Calculated properties

Compound	Functional	Largest paramagnetic-state d-shell local moment at long times [Bohr magnetons]	Maximum instantaneous local moment of a d shell [Bohr magnetons]
Heusler FeCo2Ga	PBEsol+DMFT	2.594	2.797